| crystal | system | method | remark | EB(O 1s) (adsorbate-free surface E_vac = 0, calibrated to one experimental line) [eV] | oxygen 1s core-electron binding energy shift (ΔCEBE) from the same level in the substrate [eV] | O 1s BE shift from the substrate line (initial-state part only) [eV] | O 1s XPS shift due to final-state effects, measured from the substrate's own peak [eV] |
|---|---|---|---|---|---|---|---|
| α-cristobalite SiO2(101) slab with single (Q3) silanols at a coverage of 4.9 nm⁻² | surface O atom (bonded to Si, and to Ni of the adsorbate; accepting an H bond from O; level with the adsorbate-free surface's top heavy atom) beside the adsorbed product of the step O-Ni(C5H5)* + H2S → O-Ni(SH)* + CpH (earlier: NiCp2 binds at O-H and loses Cp as CpH), coverage 0.61 per nm² | r2SCAN ΔSCF on r2SCAN+rVV10 geometries | its lab check passed, but had no case like this; the product may have lower forms | 536.75 | -1.23 | -0.39 | -0.84 |